| formula | space group | theory | spin polarization of the density of states at the Fermi level [%] |
|---|---|---|---|
| Y3N2 | R-3m | r²SCAN+rVV10 | 8 |
| Zn$_{4}$Pt$_{5}$Co | #123 | r2SCAN meta-GGA | -18 |
| AgPd$_{6}$Ni | #123 | r2SCAN meta-GGA | -37 |
| Ba5Bi2P | C2/c | r²SCAN+rVV10 | 94 |
| Cr$_{4}$CuTlSe$_{8}$ | #216 | r2SCAN meta-GGA | 73 |
| RuLa$_{2}$Sr | #160 | r2SCAN meta-GGA | 21 |